Compound, Symmetry, Case, Theory, Remark, Defect formation enthalpy ΔHf [eV]
intermetallic CoAuAl₃, P3m1, "neutral aluminum vacancy (9-fold site), supercell size: 30 atoms, reference: pure elements", PBE, doubtful: it includes the strain energy of another functional's geometry, 2.1